First-principles data

[TASK] an O vacancy near the interface of amorphous Al2O3 on monolayer MoS2, 5.3 Å into the amorphous Al2O3 from interface 2, at a site bonded to 3 Al (remark: one site in one model; shallow levels aren't counted; a nearby site is lower; a lower state of another sort isn't counted; a lower structure may be missing): thermodynamically stable charge state over the entire 1L-MoS2 band gap = 2 e
[HSE06+D3(BJ)] interstitial H near the interface of amorphous HfO2 on monolayer MoS2, 0.4 Å into the monolayer MoS2 from interface 2, bonded to 1 O at charge +1, bonded to 1 S at charge -1 (remark: one site in one model; shallow levels aren't counted): thermodynamically stable charge state over the entire 1L-MoS2 band gap = 1 e